DFT results

[HSE06] orthorhombic HfPd in Cmcm: lowest zone-center optical phonon frequency (negative if imaginary) = 89.38 cm-1
[N12] orthorhombic MgHg4STe4 in Imm2: lowest zone-center optical phonon frequency (negative if imaginary) = 13.87 cm-1
[r2SCAN] trigonal CrNiSe2 in P-31m (remark: not the ground state; doubtful): lowest zone-center optical phonon frequency (negative if imaginary) = -292.5 cm-1
[PBEsol] monoclinic strontium metatantalate in C2/m: lowest zone-center optical phonon frequency (negative if imaginary) = 102.6 cm-1, κl,avg (300 K) = 6.648 W/m·K, directionally averaged lattice thermal conductivity at room temperature without isotope scattering = 6.657 W/m·K
[PBEsol+U] trigonal BaZrV2O8 in P-3m1: lowest zone-center optical phonon frequency (negative if imaginary) = -29.67 cm-1, orientationally averaged electronic relative permittivity εr,∞ = 3.995, long-wavelength refractive index n∞ averaged over polarisation directions = 1.999, optical birefringence (extraordinary minus ordinary) = -0.084
[MACE-MPA-0 (machine-learned potential)] CsKPH in P3m1: lowest zone-center optical phonon frequency (negative if imaginary) = 58.21 cm-1
[r2SCAN] NaInSnF6 in P312, +0.5% biaxial strain in the (0001) plane: lowest zone-center optical phonon frequency (negative if imaginary) = 47.70 cm-1
[PET-MAD-S 1.6 (machine-learned potential)] tetragonal Pb4SSe2Te in P4mm: lowest zone-center optical phonon frequency (negative if imaginary) = -70.72 cm-1
[r2SCAN] trigonal HfTiSnO6 in P312, at 3 GPa: lowest zone-center optical phonon frequency (negative if imaginary) = 62.53 cm-1, orientationally averaged electronic relative permittivity εr,∞ = 5.033, long-wavelength refractive index n∞ averaged over polarisation directions = 2.243, optical birefringence (extraordinary minus ordinary) = -0.207
[PET-MAD-S 1.6+D3(BJ) (machine-learned potential)] cinnabar (mercury(II) sulfide) in P3_221, +0.8% biaxial strain in the (11-20) plane: lowest zone-center optical phonon frequency (negative if imaginary) = 37.61 cm-1
[PBEsol] rhombohedral lithium selenoindate in R-3m: lowest zone-center optical phonon frequency (negative if imaginary) = 79.87 cm-1
[r2SCAN] rhombohedral CaZn2SO6 in R-3: lowest zone-center optical phonon frequency (negative if imaginary) = 122.1 cm-1, orientationally averaged electronic relative permittivity εr,∞ = 3.445, long-wavelength refractive index n∞ averaged over polarisation directions = 1.856, optical birefringence (extraordinary minus ordinary) = -0.151
[PBEsol] orthorhombic CdZnHg2STe3 in Amm2, -1.6% biaxial strain in the (001) plane: lowest zone-center optical phonon frequency (negative if imaginary) = 19.56 cm-1
[PBEsol] GaAl2As3 in P3m1, +2% biaxial strain in the (10-10) plane: lowest zone-center optical phonon frequency (negative if imaginary) = 60.07 cm-1, κl,avg (300 K) = 34.54 W/m·K, basal-plane (⊥ c) lattice thermal conductivity at room temperature = 37.83 W/m·K, lattice thermal conductivity κL along c at room temperature = 27.96 W/m·K, directionally averaged lattice thermal conductivity at room temperature without isotope scattering = 34.87 W/m·K
[r2SCAN] CdZn3S2Se2 in R3m: lowest zone-center optical phonon frequency (negative if imaginary) = 35.42 cm-1
[PBEsol] rhombohedral FrBe2BO3F2 in R32, -2% biaxial strain in the (0001) plane: lowest zone-center optical phonon frequency (negative if imaginary) = 54.86 cm-1, orientationally averaged electronic relative permittivity εr,∞ = 2.424, long-wavelength refractive index n∞ averaged over polarisation directions = 1.557, optical birefringence (extraordinary minus ordinary) = -0.060
[PET-MAD-S 1.6+D3(BJ) (machine-learned potential)] tetragonal ordered AlP0.25As0.75 in P-4m2: lowest zone-center optical phonon frequency (negative if imaginary) = 86.59 cm-1, κl,avg (300 K) = 58.10 W/m·K, basal-plane (⊥ c) lattice thermal conductivity at room temperature = 63.70 W/m·K, lattice thermal conductivity κL along c at room temperature = 46.91 W/m·K, directionally averaged lattice thermal conductivity at room temperature without isotope scattering = 58.10 W/m·K
[PET-OMat-S+D3(BJ) (machine-learned potential)] rhombohedral Ac2SH4 in R-3m: lowest zone-center optical phonon frequency (negative if imaginary) = 67.74 cm-1
[PBEsol] tetragonal Mg3YAu4 in P4/mmm: lowest zone-center optical phonon frequency (negative if imaginary) = 27.51 cm-1
[GFN1-xTB (tight binding)] Ti in P6/mmm: lowest zone-center optical phonon frequency (negative if imaginary) = -45.05 cm-1
[PBEsol] rhombohedral Cd2Zn3S2Te3 in R3m, +1.6% biaxial strain in the (0001) plane: lowest zone-center optical phonon frequency (negative if imaginary) = 24.95 cm-1
[HISS] hexagonal SrPt3Ga2 in P6/mmm: lowest zone-center optical phonon frequency (negative if imaginary) = 49.57 cm-1
[r2SCAN] hexagonal Gd2In in P6_3/mmc: lowest zone-center optical phonon frequency (negative if imaginary) = -28.62 cm-1
[r2SCAN] tetragonal Pd6Au2Zn3Cd in I4mm: lowest zone-center optical phonon frequency (negative if imaginary) = 69.63 cm-1